The Zn(Si)-Sn(Si) associate in diamond cubic elemental silicon (in its lowest form at each charge) was studied in HSE (remark: a charge isn't stable at this strain), where its change in formation energy at -2% biaxial strain in the (001) plane in the most favourable orientation (charge -2, Fermi level at the valence band top) equals 2 meV and its change in formation energy at +2% biaxial strain in the (001) plane in the most favourable orientation (charge -2, Fermi level at the valence band top) equals -555 meV.